Simulation summary

monoclinic MoTi3Sr4O12 (space group C2/m, no. 12) was studied in HSE06, where its size of the largest magnetic moment inside any molybdenum atomic sphere equals 0.96 Bohr magnetons.